crystal & space group & method & intraband plasma frequency [eV] & √⟨v_F²⟩ [×10⁵ m/s] & ρλ [×10⁻¹⁶ Ω m²] & minimum plasma frequency [eV] & maximum Drude plasma frequency [eV] & resistivity–mean free path product along the best axis [×10⁻¹⁶ Ω m²] \\
\hline
LiAc6Si2S14 & P3 & r2SCAN+rVV10 & 0.76 & 1.07 & 100 & 0.53 & 1.09 & 52.3 \\